Computed values

Calculations on the gas-phase ligand exchange GaF3 + SiH2Cl2 → GaClF2 + SiH2ClF with transition-state theory with Eckart tunneling on ωB97M-V//ωB97X-D3(BJ) (remark: not checked against measurements; overstated, as the saddle lies below the reactants) yield a log10 k at 100 °C (high-pressure limit, k in cm³ molecule⁻¹ s⁻¹) of -10.1, a log10 k at 200 °C (high-pressure limit, k in cm³ molecule⁻¹ s⁻¹) of -10.9, a log10 k at 300 °C (high-pressure limit, k in cm³ molecule⁻¹ s⁻¹) of -11.4 and a log10 k at 400 °C (high-pressure limit, k in cm³ molecule⁻¹ s⁻¹) of -11.8.
Calculations on the gas-phase addition MoO2Br2 + NH3 → Mo(NH2O)(OH)Br2 with transition-state theory with Eckart tunneling on r²SCAN-D4//ωB97X-D3(BJ) (remark: not checked against measurements; part of the path wasn't followed, so the barrier may be higher; needs a change of spin, so may be far slower; may be far slower at low pressure) yield a log10 k_HPL (triplet pathway, T = 100 °C, k in cm³/molecule/s) of -57.2, a log10 k_HPL (triplet pathway, T = 200 °C, k in cm³/molecule/s) of -47.9, a log10 k_HPL (triplet pathway, T = 300 °C, k in cm³/molecule/s) of -41.9 and a log10 k_HPL (triplet pathway, T = 400 °C, k in cm³/molecule/s) of -37.7.
With transition-state theory with Eckart tunneling on r²SCAN-D4//ωB97X-D3(BJ), we obtain for gas-phase ligand exchange between WOF₄ and AlH₃ to form WH(O)F₃ and AlH₂F (remark: not checked against measurements; in ωB97M-V at 300 °C it's limited by collisions, so only an upper bound; overstated, as the saddle lies below the reactants) a log10 k at 100 °C (high-pressure limit, k in cm³ molecule⁻¹ s⁻¹) of -9.4, a log10 k at 200 °C (high-pressure limit, k in cm³ molecule⁻¹ s⁻¹) of -9.3, a log10 k at 300 °C (high-pressure limit, k in cm³ molecule⁻¹ s⁻¹) of -9.3 and a log10 k at 400 °C (high-pressure limit, k in cm³ molecule⁻¹ s⁻¹) of -9.2.
With transition-state theory with Eckart tunneling on PW6B95-D3(BJ)//ωB97X-D3(BJ), we obtain for the gas-phase silylation SiH2Cl2 + SiH2Cl2 → SiHCl2SiHCl2 + H2 (remark: not checked against measurements) a log10 k at 100 °C (high-pressure limit, k in cm³ molecule⁻¹ s⁻¹) of -50.7, a log10 k at 200 °C (high-pressure limit, k in cm³ molecule⁻¹ s⁻¹) of -43.1, a log10 k at 300 °C (high-pressure limit, k in cm³ molecule⁻¹ s⁻¹) of -38.1 and a log10 k at 400 °C (high-pressure limit, k in cm³ molecule⁻¹ s⁻¹) of -34.5.
Calculations on the gas-phase protolysis Rh(C2H4)2(acac) + HCl → Rh(C2H4)2Cl + Hacac (Hacac: acetylacetone (enol), acac: acetylacetonate) with transition-state theory with Eckart tunneling on ωB97M-V//ωB97X-D3(BJ) (remark: this method missed its lab check on rates) yield a log10 k at 100 °C (high-pressure limit, k in cm³ molecule⁻¹ s⁻¹) of -16.8, a log10 k at 200 °C (high-pressure limit, k in cm³ molecule⁻¹ s⁻¹) of -16.0, a log10 k at 300 °C (high-pressure limit, k in cm³ molecule⁻¹ s⁻¹) of -15.4 and a log10 k at 400 °C (high-pressure limit, k in cm³ molecule⁻¹ s⁻¹) of -15.0.
Calculations on the gas-phase protolysis Ru(C2H5)Cp(CO)2 + N2H4 → Ru(NH2NH)(C2H5)(CO)2 + CpH with transition-state theory with Eckart tunneling on PW6B95-D3(BJ)//ωB97X-D3(BJ) (remark: the same calculation in ωB97M-V missed its lab check on rates; part of the path wasn't followed, so the barrier may be higher) yield a log10 k at 100 °C (high-pressure limit, k in cm³ molecule⁻¹ s⁻¹) of -30.9, a log10 k at 200 °C (high-pressure limit, k in cm³ molecule⁻¹ s⁻¹) of -27.6, a log10 k at 300 °C (high-pressure limit, k in cm³ molecule⁻¹ s⁻¹) of -25.4 and a log10 k at 400 °C (high-pressure limit, k in cm³ molecule⁻¹ s⁻¹) of -23.8.
With transition-state theory with Eckart tunneling on ωB97M-V//ωB97X-D3(BJ), we obtain for the vapor-phase conversion of Co(CH₂CHCH₂)(CO)₂ into CoH(CH₂CHCH₂)(SiH₃)(CO)₂ via SiH₄ oxidative addition (remark: this method missed its lab check on rates; part of the path wasn't followed, so the barrier may be higher; overstated, as the saddle lies below the reactants; may be far slower at low pressure) a log10 k at 100 °C (high-pressure limit, k in cm³ molecule⁻¹ s⁻¹) of -13.0, a log10 k at 200 °C (high-pressure limit, k in cm³ molecule⁻¹ s⁻¹) of -13.2, a log10 k at 300 °C (high-pressure limit, k in cm³ molecule⁻¹ s⁻¹) of -13.2 and a log10 k at 400 °C (high-pressure limit, k in cm³ molecule⁻¹ s⁻¹) of -13.2.
Calculations on the abstraction reaction GaF₃ + CH₃ → GaF₂ + CH₃F in the gas phase with transition-state theory with Eckart tunneling on PW6B95-D3(BJ)//ωB97X-D3(BJ) yield a log10 k at 100 °C (high-pressure limit, k in cm³ molecule⁻¹ s⁻¹) of -24.4, a log10 k at 200 °C (high-pressure limit, k in cm³ molecule⁻¹ s⁻¹) of -21.8, a log10 k at 300 °C (high-pressure limit, k in cm³ molecule⁻¹ s⁻¹) of -20.0 and a log10 k at 400 °C (high-pressure limit, k in cm³ molecule⁻¹ s⁻¹) of -18.8.
Calculations on the gas-phase silylation SiCl4 + SiH4 → SiH3SiCl3 + HCl with transition-state theory with Eckart tunneling on ωB97M-V//ωB97X-D3(BJ) (remark: not checked against measurements) yield a log10 k at 100 °C (high-pressure limit, k in cm³ molecule⁻¹ s⁻¹) of -50.8, a log10 k at 200 °C (high-pressure limit, k in cm³ molecule⁻¹ s⁻¹) of -42.7, a log10 k at 300 °C (high-pressure limit, k in cm³ molecule⁻¹ s⁻¹) of -37.4 and a log10 k at 400 °C (high-pressure limit, k in cm³ molecule⁻¹ s⁻¹) of -33.6.
With transition-state theory with Eckart tunneling on r²SCAN-D4//ωB97X-D3(BJ), we obtain for gas-phase ligand exchange between NbBr₅ and SiH₂Cl₂ to form NbBr₄Cl and SiH₂BrCl (remark: not checked against measurements) a log10 k at 100 °C (high-pressure limit, k in cm³ molecule⁻¹ s⁻¹) of -25.9, a log10 k at 200 °C (high-pressure limit, k in cm³ molecule⁻¹ s⁻¹) of -23.6, a log10 k at 300 °C (high-pressure limit, k in cm³ molecule⁻¹ s⁻¹) of -22.1 and a log10 k at 400 °C (high-pressure limit, k in cm³ molecule⁻¹ s⁻¹) of -21.0.
With transition-state theory with Eckart tunneling on r²SCAN-D4//ωB97X-D3(BJ), we obtain for the gas-phase ligand exchange SiCl(CH3)3 + AlCl3 → SiCl2(CH3)2 + Al(CH3)Cl2 (remark: not checked against measurements) a log10 k at 100 °C (high-pressure limit, k in cm³ molecule⁻¹ s⁻¹) of -32.8, a log10 k at 200 °C (high-pressure limit, k in cm³ molecule⁻¹ s⁻¹) of -29.1, a log10 k at 300 °C (high-pressure limit, k in cm³ molecule⁻¹ s⁻¹) of -26.7 and a log10 k at 400 °C (high-pressure limit, k in cm³ molecule⁻¹ s⁻¹) of -24.9.
With transition-state theory with Eckart tunneling on r²SCAN-D4//ωB97X-D3(BJ), we obtain for the gas-phase ligand exchange Rh(C2H4)2(acac) + Al(CH3)3 → Rh(C2H4)2(CH3) + Al(acac)(CH3)2 (acac: acetylacetonate) (remark: not checked against measurements; one step's saddle wasn't found in DFT; a far lower saddle may exist; overstated, as the saddle lies below the reactants) a log10 k at 100 °C (high-pressure limit, k in cm³ molecule⁻¹ s⁻¹) of -9.5, a log10 k at 200 °C (high-pressure limit, k in cm³ molecule⁻¹ s⁻¹) of -9.5, a log10 k at 300 °C (high-pressure limit, k in cm³ molecule⁻¹ s⁻¹) of -10.0 and a log10 k at 400 °C (high-pressure limit, k in cm³ molecule⁻¹ s⁻¹) of -10.7.
Calculations on the gas-phase reaction Hf(MeCp)2(CH3)2 + HOSiH2OSiH2OH → Hf(OSiH2OSiH2OH)(MeCp)(CH3)2 + MeCpH (second reactant: a molecular model of a pair of neighbouring silanols; surface modeled: silica; MeCpH: 1-methylcyclopentadiene) with transition-state theory with Eckart tunneling on PBE0-D3(BJ)//ωB97X-D3(BJ) (remark: not checked against measurements; a proton relay through the neighboring OH wasn't searched, and can be far lower; another of the model's groups binds in the highest saddle, which may lie too low; part of the path wasn't followed, so the barrier may be higher) yield a log10 k at 100 °C (high-pressure limit, k in cm³ molecule⁻¹ s⁻¹) of -22.5, a log10 k at 200 °C (high-pressure limit, k in cm³ molecule⁻¹ s⁻¹) of -21.5, a log10 k at 300 °C (high-pressure limit, k in cm³ molecule⁻¹ s⁻¹) of -20.7 and a log10 k at 400 °C (high-pressure limit, k in cm³ molecule⁻¹ s⁻¹) of -20.2.
With transition-state theory with Eckart tunneling on ωB97M-V//ωB97X-D3(BJ), we obtain for the gas-phase abstraction Ir(EtCp)(cod) + CH3 → Ir(cyclo[C(CHCH3)CHCHCHCH])(cod) + CH4 (cod: 1,5-cyclooctadiene) (remark: not checked against measurements) a log10 k at 100 °C (high-pressure limit, k in cm³ molecule⁻¹ s⁻¹) of -18.2, a log10 k at 200 °C (high-pressure limit, k in cm³ molecule⁻¹ s⁻¹) of -17.3, a log10 k at 300 °C (high-pressure limit, k in cm³ molecule⁻¹ s⁻¹) of -16.7 and a log10 k at 400 °C (high-pressure limit, k in cm³ molecule⁻¹ s⁻¹) of -16.1.
Calculations on the gas-phase reaction Hf(CH3)2Cp2 + SiH3OH → Hf(OSiH3)(CH3)2Cp + CpH (second reactant: a molecular model of a lone silanol, in its smallest model; surface modeled: silica) with transition-state theory with Eckart tunneling on ωB97M-V//ωB97X-D3(BJ) (remark: not checked against measurements; part of the path wasn't followed, so the barrier may be higher) yield a log10 k at 100 °C (high-pressure limit, k in cm³ molecule⁻¹ s⁻¹) of -24.6, a log10 k at 200 °C (high-pressure limit, k in cm³ molecule⁻¹ s⁻¹) of -22.7, a log10 k at 300 °C (high-pressure limit, k in cm³ molecule⁻¹ s⁻¹) of -21.4 and a log10 k at 400 °C (high-pressure limit, k in cm³ molecule⁻¹ s⁻¹) of -20.4.
Calculations on the gas-phase reaction Hf(N(CH3)2)4 + cyclo[NHSiH2NHSiH2] → Hf(cyclo[NSiH2NHSiH2])(N(CH3)2)3 + HN(CH3)2 (second reactant: a molecular model of a silazane ring of two Si; surface modeled: silicon nitride) with transition-state theory with Eckart tunneling on r²SCAN-D4//ωB97X-D3(BJ) (remark: not checked against measurements; a structure keeps a stray imaginary mode; overstated, as the saddle lies below the reactants) yield a log10 k at 100 °C (high-pressure limit, k in cm³ molecule⁻¹ s⁻¹) of -14.5, a log10 k at 200 °C (high-pressure limit, k in cm³ molecule⁻¹ s⁻¹) of -14.8, a log10 k at 300 °C (high-pressure limit, k in cm³ molecule⁻¹ s⁻¹) of -14.8 and a log10 k at 400 °C (high-pressure limit, k in cm³ molecule⁻¹ s⁻¹) of -14.9.
Calculations on the reaction of Ti(CH₃)Cl₃ with SiH₄ to form Ti(SiH₃)(CH₃)Cl₂ and HCl in the gas phase with transition-state theory with Eckart tunneling on CCSD(T)//ωB97X-D3(BJ) (remark: not checked against measurements; its basis overbinds saddles with such heavy atoms, so the barrier is probably too low) yield a log10 k at 100 °C (high-pressure limit, k in cm³ molecule⁻¹ s⁻¹) of -40.4, a log10 k at 200 °C (high-pressure limit, k in cm³ molecule⁻¹ s⁻¹) of -34.6, a log10 k at 300 °C (high-pressure limit, k in cm³ molecule⁻¹ s⁻¹) of -30.8 and a log10 k at 400 °C (high-pressure limit, k in cm³ molecule⁻¹ s⁻¹) of -28.0.
With transition-state theory with Eckart tunneling on PW6B95-D3(BJ)//ωB97X-D3(BJ), we obtain for the gas-phase reaction Si(CH3)3(NHSi(CH3)3) + B(OH)(OSiH3)2 → Si(CH3)3(OB(OSiH3)2) + Si(CH3)3(NH2) (second reactant: a molecular model of boron's hydroxyl; surface modeled: silica) (remark: not checked against measurements) a log10 k at 100 °C (high-pressure limit, k in cm³ molecule⁻¹ s⁻¹) of -27.3, a log10 k at 200 °C (high-pressure limit, k in cm³ molecule⁻¹ s⁻¹) of -25.1, a log10 k at 300 °C (high-pressure limit, k in cm³ molecule⁻¹ s⁻¹) of -23.7 and a log10 k at 400 °C (high-pressure limit, k in cm³ molecule⁻¹ s⁻¹) of -22.7.
Calculations on gas-phase ligand exchange between PtCl₂(CO)₂ and SiH₂I₂ to form PtClI(CO)₂ and SiH₂ClI with transition-state theory with Eckart tunneling on r²SCAN-D4//ωB97X-D3(BJ) (remark: not checked against measurements) yield a log10 k at 100 °C (high-pressure limit, k in cm³ molecule⁻¹ s⁻¹) of -25.7, a log10 k at 200 °C (high-pressure limit, k in cm³ molecule⁻¹ s⁻¹) of -23.6, a log10 k at 300 °C (high-pressure limit, k in cm³ molecule⁻¹ s⁻¹) of -22.1 and a log10 k at 400 °C (high-pressure limit, k in cm³ molecule⁻¹ s⁻¹) of -21.1.
With transition-state theory with Eckart tunneling on PBE0-D3(BJ)//ωB97X-D3(BJ), we obtain for the vapor-phase conversion of Mo(CO)₅ into MoH(CH₃O)(CO)₅ via CH₃OH oxidative addition (remark: the same calculation in ωB97M-V missed its lab check on rates; may be far slower at low pressure) a log10 k at 100 °C (high-pressure limit, k in cm³ molecule⁻¹ s⁻¹) of -28.3, a log10 k at 200 °C (high-pressure limit, k in cm³ molecule⁻¹ s⁻¹) of -25.3, a log10 k at 300 °C (high-pressure limit, k in cm³ molecule⁻¹ s⁻¹) of -23.3 and a log10 k at 400 °C (high-pressure limit, k in cm³ molecule⁻¹ s⁻¹) of -21.8.
With transition-state theory with Eckart tunneling on r²SCAN-D4//ωB97X-D3(BJ), we obtain for the gas-phase reaction Hf(CH3O)3Cp + Si(OH)(NH2)3 → Hf(OSi(NH2)3)(CH3O)3 + CpH (second reactant: a molecular model of a silanol on nitride; surface modeled: silicon nitride) (remark: not checked against measurements; another of the model's groups binds in the highest saddle, which may lie too low) a log10 k at 100 °C (high-pressure limit, k in cm³ molecule⁻¹ s⁻¹) of -16.9, a log10 k at 200 °C (high-pressure limit, k in cm³ molecule⁻¹ s⁻¹) of -16.9, a log10 k at 300 °C (high-pressure limit, k in cm³ molecule⁻¹ s⁻¹) of -17.0 and a log10 k at 400 °C (high-pressure limit, k in cm³ molecule⁻¹ s⁻¹) of -16.9.
Calculations on the gas-phase addition Mo((CH3)3CN)2(N(CH3)2)2 + NH3 → Mo((CH3)3CNH)((CH3)3CN)(N(CH3)2)2(NH2) with transition-state theory with Eckart tunneling on r²SCAN-D4//ωB97X-D3(BJ) (remark: not checked against measurements; may be far slower at low pressure) yield a log10 k at 100 °C (high-pressure limit, k in cm³ molecule⁻¹ s⁻¹) of -28.0, a log10 k at 200 °C (high-pressure limit, k in cm³ molecule⁻¹ s⁻¹) of -25.3, a log10 k at 300 °C (high-pressure limit, k in cm³ molecule⁻¹ s⁻¹) of -23.4 and a log10 k at 400 °C (high-pressure limit, k in cm³ molecule⁻¹ s⁻¹) of -22.1.
Calculations on the gas-phase reaction WF6 + cyclo[OSiH2OSiH2] → W(OSiH2OSiH2F)F5 (second reactant: a molecular model of a siloxane ring of two Si; surface modeled: silica) with transition-state theory with Eckart tunneling on CCSD(T)//ωB97X-D3(BJ) (remark: not checked against measurements; overstated, as the saddle lies below the reactants; its basis overbinds saddles with such heavy atoms, so the barrier is probably too low) yield a log10 k at 100 °C (high-pressure limit, k in cm³ molecule⁻¹ s⁻¹) of -13.5, a log10 k at 200 °C (high-pressure limit, k in cm³ molecule⁻¹ s⁻¹) of -13.7, a log10 k at 300 °C (high-pressure limit, k in cm³ molecule⁻¹ s⁻¹) of -13.8 and a log10 k at 400 °C (high-pressure limit, k in cm³ molecule⁻¹ s⁻¹) of -13.8.
With transition-state theory with Eckart tunneling on PBE0-D3(BJ)//ωB97X-D3(BJ), we obtain for the gas-phase reaction Mo(CO)5 + cyclo[NHSiH2NHSiH2] → MoH(cyclo[NSiH2NHSiH2])(CO)5 (second reactant: a molecular model of a silazane ring of two Si; surface modeled: silicon nitride) (remark: not checked against measurements; a structure keeps a stray imaginary mode) a log10 k at 100 °C (high-pressure limit, k in cm³ molecule⁻¹ s⁻¹) of -26.2, a log10 k at 200 °C (high-pressure limit, k in cm³ molecule⁻¹ s⁻¹) of -23.8, a log10 k at 300 °C (high-pressure limit, k in cm³ molecule⁻¹ s⁻¹) of -22.2 and a log10 k at 400 °C (high-pressure limit, k in cm³ molecule⁻¹ s⁻¹) of -21.0.
With transition-state theory with Eckart tunneling on PW6B95-D3(BJ)//ωB97X-D3(BJ), we obtain for the vapor-phase conversion of W(CO)₅ into WH(CH₃O)(CO)₅ via CH₃OH oxidative addition (remark: the same calculation in ωB97M-V missed its lab check on rates; may be far slower at low pressure) a log10 k at 100 °C (high-pressure limit, k in cm³ molecule⁻¹ s⁻¹) of -25.0, a log10 k at 200 °C (high-pressure limit, k in cm³ molecule⁻¹ s⁻¹) of -22.7, a log10 k at 300 °C (high-pressure limit, k in cm³ molecule⁻¹ s⁻¹) of -21.1 and a log10 k at 400 °C (high-pressure limit, k in cm³ molecule⁻¹ s⁻¹) of -20.0.
With transition-state theory with Eckart tunneling on PW6B95-D3(BJ)//ωB97X-D3(BJ), we obtain for the gas-phase ligand exchange Ru(C2H5)Cp(CO)2 + Al(CH3)3 → Ru(CH3)Cp(CO)2 + Al(C2H5)(CH3)2 (remark: not checked against measurements; a lower saddle may exist) a log10 k at 100 °C (high-pressure limit, k in cm³ molecule⁻¹ s⁻¹) of -33.9, a log10 k at 200 °C (high-pressure limit, k in cm³ molecule⁻¹ s⁻¹) of -30.1, a log10 k at 300 °C (high-pressure limit, k in cm³ molecule⁻¹ s⁻¹) of -27.6 and a log10 k at 400 °C (high-pressure limit, k in cm³ molecule⁻¹ s⁻¹) of -25.9.
With transition-state theory with Eckart tunneling on r²SCAN-D4//ωB97X-D3(BJ), we obtain for the vapor-phase conversion of Ru(CH₂CHCH₂)₂ into RuH(CH₂CHCH₂)₂(SiHCl₂) via SiH₂Cl₂ oxidative addition (remark: the same calculation in ωB97M-V missed its lab check on rates; in ωB97M-V at 300 °C it's limited by collisions, so only an upper bound; overstated, as the saddle lies below the reactants; may be far slower at low pressure) a log10 k at 100 °C (high-pressure limit, k in cm³ molecule⁻¹ s⁻¹) of -9.6, a log10 k at 200 °C (high-pressure limit, k in cm³ molecule⁻¹ s⁻¹) of -9.5, a log10 k at 300 °C (high-pressure limit, k in cm³ molecule⁻¹ s⁻¹) of -9.5 and a log10 k at 400 °C (high-pressure limit, k in cm³ molecule⁻¹ s⁻¹) of -9.4.
Calculations on gas-phase ligand exchange between SiH₂Cl₂ and Al(C₂H₅)₃ to form SiHCl₂CH₂CH₃ and AlH(C₂H₅)₂ with transition-state theory with Eckart tunneling on PBE0-D3(BJ)//ωB97X-D3(BJ) (remark: not checked against measurements) yield a log10 k at 100 °C (high-pressure limit, k in cm³ molecule⁻¹ s⁻¹) of -22.2, a log10 k at 200 °C (high-pressure limit, k in cm³ molecule⁻¹ s⁻¹) of -20.9, a log10 k at 300 °C (high-pressure limit, k in cm³ molecule⁻¹ s⁻¹) of -20.0 and a log10 k at 400 °C (high-pressure limit, k in cm³ molecule⁻¹ s⁻¹) of -19.3.
With transition-state theory with Eckart tunneling on ωB97M-V//ωB97X-D3(BJ), we obtain for the gas-phase reaction Hf(CH3O)3Cp + cyclo[CH2SiH2CH2SiH2] → Hf(CH2SiH2CH2SiH2(cyclo[CHCHCHCHCH]))(CH3O)3 (second reactant: a molecular model of a carbosilane ring of two Si; surface modeled: a low-k organosilicate) (remark: not checked against measurements; another of the model's groups binds in the highest saddle, which may lie too low) a log10 k at 100 °C (high-pressure limit, k in cm³ molecule⁻¹ s⁻¹) of -41.8, a log10 k at 200 °C (high-pressure limit, k in cm³ molecule⁻¹ s⁻¹) of -36.3, a log10 k at 300 °C (high-pressure limit, k in cm³ molecule⁻¹ s⁻¹) of -32.8 and a log10 k at 400 °C (high-pressure limit, k in cm³ molecule⁻¹ s⁻¹) of -30.2.
With transition-state theory with Eckart tunneling on PW6B95-D3(BJ)//ωB97X-D3(BJ), we obtain for the reaction of MoCl₄ with SiH₄ to form Mo(SiH₃)Cl₃ and HCl in the gas phase (remark: not checked against measurements) a log10 k at 100 °C (high-pressure limit, k in cm³ molecule⁻¹ s⁻¹) of -30.8, a log10 k at 200 °C (high-pressure limit, k in cm³ molecule⁻¹ s⁻¹) of -26.9, a log10 k at 300 °C (high-pressure limit, k in cm³ molecule⁻¹ s⁻¹) of -24.3 and a log10 k at 400 °C (high-pressure limit, k in cm³ molecule⁻¹ s⁻¹) of -22.4.
With transition-state theory with Eckart tunneling on CCSD(T)//ωB97X-D3(BJ), we obtain for gas-phase ligand exchange between RuCl₂(CO)₃ and BH₃ to form RuHCl(CO)₃ and BH₂Cl (remark: not checked against measurements; in ωB97M-V at 300 °C it's limited by collisions, so only an upper bound; overstated, as the saddle lies below the reactants; its basis overbinds saddles with such heavy atoms, so the barrier is probably too low) a log10 k at 100 °C (high-pressure limit, k in cm³ molecule⁻¹ s⁻¹) of -9.2, a log10 k at 200 °C (high-pressure limit, k in cm³ molecule⁻¹ s⁻¹) of -9.2, a log10 k at 300 °C (high-pressure limit, k in cm³ molecule⁻¹ s⁻¹) of -9.1 and a log10 k at 400 °C (high-pressure limit, k in cm³ molecule⁻¹ s⁻¹) of -9.1.
Calculations on the reaction of ZrF₄ with CH₃OH to form Zr(CH₃O)F₃ and HF in the gas phase with transition-state theory with Eckart tunneling on CCSD(T)//ωB97X-D3(BJ) (remark: the same calculation in ωB97M-V missed its lab check on rates; overstated, as the saddle lies below the reactants; its basis overbinds saddles with such heavy atoms, so the barrier is probably too low) yield a log10 k at 100 °C (high-pressure limit, k in cm³ molecule⁻¹ s⁻¹) of -12.9, a log10 k at 200 °C (high-pressure limit, k in cm³ molecule⁻¹ s⁻¹) of -13.0, a log10 k at 300 °C (high-pressure limit, k in cm³ molecule⁻¹ s⁻¹) of -13.1 and a log10 k at 400 °C (high-pressure limit, k in cm³ molecule⁻¹ s⁻¹) of -13.2.